Computed values

| compound | space group | case | theory | remark | highest zone-center phonon frequency [cm⁻¹] |
|---|---|---|---|---|---|
| Ba2CaSbBr2Cl | P4/mmm | at the lattice parameters of Sr2CaSbBr2Cl | rev-vdW-DF2 | without LO-TO splitting | 191 |
| ordered W0.5Mo0.5Ru3 | P-6m2 | - | PET-MAD-S 1.6 (machine-learned potential) | without LO-TO splitting | 250 |
| Cd2ZnSe3 | Cc | - | r²SCAN | without LO-TO splitting | 207 |
| LaYCu4 | F-43m | - | PBEsol | without LO-TO splitting | 189 |